Calculated properties

## TiTcPdAl (F-43m)
MS2 results
ΔEf: -0.73 eV atom⁻¹

## Te₃Ti₂ (R-3), under biaxial strain of -1.5% in the (10-10) plane
GGA-PBEsol results
average DOS within approximately ±0.2 eV of the Fermi level: 0.655 states/eV per atom
strain energy per atom: 4.249 meV/atom
half-trace of the in-plane stress tensor (compression negative): -1.961 GPa

## Al₂C₂CrZr₃ (P3m1), using the Ta₃CrAl₂C₂ cell parameters
GGA-PBEsol results
average DOS within approximately ±0.2 eV of the Fermi level: 0.535 states/eV per atom

## Al₁₂AuPtSr₂ (I4/mmm)
HSE06 results
average DOS within approximately ±0.4 eV of the Fermi level: 0.213 states/eV per atom

## MgO₁₂Sr₃Zr₄ (P-42m)
SevenNet-l3i5 (machine-learned potential) results
remark: without LO-TO splitting
maximum zone-center phonon frequency (no LO-TO splitting): 800 1/cm

## AgCrNi₂ (F222)
PBEsol+DMFT results
calculated electronic band gap: 0.00 eV

## Ir₂Si (Fm-3m)
HSE06 results
remark: doubtful: it includes the strain energy of another functional's geometry
ΔEf: -0.61 eV atom⁻¹

## TiRuAs (P-62m), on the lattice of TiFeAs
PBEsol+DMFT results
max. long-lived d moment (PM state): 0.122 μ_B
instantaneous d-shell moment (maximum over sites): 1.580 μ_B
m*/m_band: 1.149

## GaLa₂O₆Sc (C2/m)
GW (G₀W₀@r2SCAN) results
calculated lowest direct band-gap energy E_dir: 5.889 eV

## SbAs (C2/c)
PET-OMAD-S (machine-learned potential) results
remark: doubtful: it includes the strain energy of another functional's geometry
energy difference ΔE with respect to the Imm2 ordered configuration: 32.79 meV/atom

## HfSi₂Zr (P4/mmm)
r²SCAN results
cell volume per atom: 19.4 Å³/atom

## CdCu (P4/mmm)
GW (G₀W₀@PBE) results
calculated electronic band gap: 0.00 eV